Calculated properties

With r2SCAN, we obtain for Mg3Pb2HgS6 (P3m1) (with the lattice vectors of Mg3Cd2HgS6) (remark: without LO-TO splitting) a maximum zone-center phonon frequency (no LO-TO splitting) of 412 1/cm. With r2SCAN, we obtain for CdSb2PbO6 (R3) an a of 6.056 Å, a c-axis length of 15.69 Å, a crystal density of 6.590 g/cc and a mean NN distance of 2.035 Å. Calculations on Cu2Al2SeSTe2 (C2) (-1.5% uniaxial strain parallel to [010]) with r2SCAN yield a cell volume per atom of 23.4 Å³/atom. With r2SCAN+D3(BJ), we obtain for LaCuS2 (P3m1) (under 2 GPa pressure) a lowest q = 0 optical phonon frequency ν_opt (minus sign if imaginary) of 73.08 1/cm, an orientationally averaged electronic relative permittivity εr,∞ of 7.846, a mean long-wavelength refractive index of 2.801 and an optical anisotropy Δn (ne − no) of 0.002. With r2SCAN, we obtain for CaMg2NAs (P4/mmm) a hole effective mass (harmonic mean over directions) of 0.172 m_e. With r2SCAN, we obtain for Mg4HfGeO8 (F-43m) a calculated energy gap of 4.09 eV. With HISS+SOC, we obtain for LaGaSe2 (P2_1) (under 4 GPa pressure) a cell volume per atom of 23.5 Å³/atom. Calculations on SnSiO3 (R-3) (with the lattice vectors of ZnSiO3) with DD-r2SCANH (remark: doubtful: a control may not isolate what it is meant to, or may not be quite as described) yield a calculated energy gap of 1.52 eV. Calculations on CdAs2 (cadmium diarsenide) (I4_122) (-1.6% uniaxial strain parallel to [001]) with LDA yield a lowest q = 0 optical phonon frequency ν_opt (minus sign if imaginary) of 47.76 1/cm. Calculations on SnSi2 (I-4m2) (+2% isotropic strain within the (001) plane) with evGW0@r2SCAN yield a calculated smallest valence-to-conduction band gap at the same k-point of 0.648 eV. With PBEsol, we obtain for Y2CuAg (Amm2) (remark: without LO-TO splitting) a maximum zone-center phonon frequency (no LO-TO splitting) of 168 1/cm. Calculations on ordered Sc0.5Al0.5N (P4/mmm) ((001) in-plane biaxial strain of +3.6%, no out-of-plane cell relaxation) with PET-MAD-S 1.6+D3(BJ) (machine-learned potential) yield a strain energy per atom of 38.49 meV/atom and an avg. in-plane stress (+ = tension) of 15.75 GPa.